Computed values

- CaCu2Sn2 [C2/m]: r²SCAN elastic tensor component C<sub>46</sub> 1.4 GPa
- CaCu<sub>2</sub>GaF<sub>8</sub> [C2/m]: r2SCAN+U magnetic moment 0.1 μB/atom
- CaPd<sub>12</sub>Sn<sub>3</sub> [P4/mmm]: r²SCAN number of 4d electrons per palladium atom in filled states 9.4, normalized first moment of the occupied Pd 4d projected density of states about E<sub>F</sub> -2.53 eV, number of 5s electrons per tin atom in filled states 1.4, normalized first moment of the occupied Sn 5s projected density of states about E<sub>F</sub> -7.40 eV, number of 5p electrons per tin atom in filled states 2.3, normalized first moment of the occupied Sn 5p projected density of states about E<sub>F</sub> -4.22 eV
- Ca<sub>4</sub>Ru<sub>2</sub>O<sub>9</sub> [P2<sub>1</sub>/c]: r²SCAN asymptotic Curie temperature -331 K, total magnon bandwidth W<sub>mag</sub> 37 meV, speed of the fastest magnons 18 km/s
- Ra<sub>2</sub>PtPuO<sub>6</sub> [Fm-3m]: r²SCAN minimum Pt–O interatomic distance 2.04 Å, minimum Pu–O interatomic distance 2.21 Å, minimum Ra–O interatomic distance 3.01 Å
- GaCrF<sub>5</sub> [C2/c]: r2SCAN+U energy above the convex hull 60 meV/atom, D<sub>calc</sub> 4.02 g/cm3
- Cu<sub>2</sub>CdSiSe<sub>4</sub> [I-42m]: HSE06 calculated VBM–CBM gap 1.5 eV
- Sc<sub>3</sub>PSe<sub>2</sub> [Immm]: r²SCAN DOS(E<sub>F</sub>) 0.43 per eV per atom
- La<sub>2</sub>AgGa [P4/mmm]: r²SCAN reflectance (λ = 450 nm) 55 %, reflectance (λ = 550 nm) 59 %, reflectance (λ = 633 nm) 63 %, reflectance (λ = 650 nm) 63 %
- KGeSb [R3m]: r2SCAN+rVV10 energy above the convex hull 38 meV/atom, atomization energy per atom 2.93 eV per atom, D<sub>calc</sub> 4.10 g/cm3, formation enthalpy with spin-orbit coupling -0.340 eV per atom
- Cd<sub>4</sub>Te<sub>3</sub>O<sub>11</sub>(TeO<sub>3</sub>) [P-1]: HSE06 calculated direct band gap 3.62 eV, calculated SOC-corrected band gap 3.60 eV, calculated lowest direct bandgap including spin-orbit interaction 3.61 eV
- Ca<sub>8</sub>In<sub>2</sub>Bi [Immm]: r²SCAN DOS(E<sub>F</sub>) 0.51 per eV per atom
- Ba<sub>2</sub>NF [Fd-3m]: r²SCAN V<sub>zz</sub>(Ba) 5.58 ×10²¹ V/m², Ba-site field-gradient asymmetry parameter 0.00, abs(C<sub>Q</sub>) for Ba 31.8 MHz, highest pure quadrupole resonance frequency of barium 15.9 MHz, V<sub>zz</sub>(N) -0.25 ×10²¹ V/m², N-site field-gradient asymmetry parameter 0.00
- YScAuIn [F-43m], 197Au Mössbauer spectrum: r²SCAN nuclear quadrupole splitting of Au 0.00 mm/s
- YHfIrO<sub>6</sub> [P-31c]: r2SCAN shifted to the HSE06 gap refractive index n (λ → ∞) 2.67, ε<sub>inf</sub> 7.14, 589 nm refractive index 1.63, optical birefringence (λ → ∞) 0.726, birefringence at 589 nm 2.035, photon energy at which the direct absorption coefficient reaches 1 μm⁻¹ 1.53 eV
- La2ZrO5 [Pnma]: r2SCAN shifted to the HSE06 gap photon energy at which the direct absorption coefficient reaches 1 μm⁻¹ 5.40 eV, calculated offset of the absorption onset above the band gap 0.19 eV, photon energy at which the direct absorption coefficient reaches 10 μm⁻¹ 5.94 eV, direct-transition absorption coefficient α(589 nm) 0.00 per μm, ideal solar cell efficiency η (thickness L = 0.5 μm, direct absorption) 0.0 %